First-principles data

At the HSE06 hybrid DFT level, the (H_i + O_i) complex in beta-trisilicon tetranitride (charge 0, spin 1/2, about C1 symmetry, nucleus: N with 3 Si at 1.75 to 1.77 Å, 2.16 Å from the atom with the most spin) (remark: this charge is never the stable one) shows an isotropic part of the nitrogen-14 hyperfine tensor of 19.8 MHz, a nitrogen-14 anisotropic hyperfine parameter (A∥ − a)/2 of 17.5 MHz, a ¹⁴N NQCC of -0.60 MHz, an asymmetry parameter of the electric-field-gradient (EFG) tensor of 0.18, an atomic spin population (Voronoi partitioning) of 0.313 electrons and a PAW-sphere s spin population of the atom of 0.011 electrons.
According to PBEsol on HSE06 geometries, the (Al_Ga + v_Ga) complex in alpha-gallium mononitride (charge -2, spin 1/2, about C1 symmetry, nucleus: N with 4 Ga at 1.95 to 1.97 Å, 2.97 Å from the atom with the most spin) has an isotropic part of the nitrogen-14 hyperfine tensor of 3.68 MHz, a nitrogen-14 anisotropic hyperfine parameter (A∥ − a)/2 of 1.91 MHz, a ¹⁴N NQCC of -0.12 MHz and an atomic spin population (Voronoi partitioning) of 0.036 electrons.
According to PBEsol on HSE06 geometries, C_i in wurtzite aluminium nitride (charge 0, spin 1, about Cs symmetry, nucleus: N with 4 Al at 1.88 to 1.92 Å, 2.9 Å from the atom with the most spin) (remark: the ground state is unsure) has an isotropic part of the nitrogen-14 hyperfine tensor of 7.69 MHz, a nitrogen-14 anisotropic hyperfine parameter (A∥ − a)/2 of 1.14 MHz, a ¹⁴N NQCC of 0.13 MHz and an atomic spin population (Voronoi partitioning) of 0.049 electrons.
At the DD-PBE0 on HSE06 geometries level, v_N in h-boron nitride (at the measured lattice, charge 0, spin 1/2, about Cs symmetry, nucleus: N with 3 B at 1.44 to 1.46 Å, 1.44 Å from the atom with the most spin, mean of 2 alike) shows an isotropic part of the nitrogen-14 hyperfine tensor of 5.37 MHz, a nitrogen-14 anisotropic hyperfine parameter (A∥ − a)/2 of 0.85 MHz, a ¹⁴N NQCC of 0.59 MHz and an atomic spin population (Voronoi partitioning) of 0.010 electrons.
At the DD-PBE0 on HSE06 geometries level, N_O in disilicon dinitride oxide (Si2N2O) (#36) (charge +1, spin 1, about Cs symmetry, nucleus: N with 2 Si at 1.77 Å, part of the defect and with the most spin) (remark: HSE06, which gave the structure, may spread the hole too far) shows an isotropic part of the nitrogen-14 hyperfine tensor of 24.0 MHz, a nitrogen-14 anisotropic hyperfine parameter (A∥ − a)/2 of -20.2 MHz, a ¹⁴N NQCC of -4.19 MHz and an atomic spin population (Voronoi partitioning) of 1.600 electrons.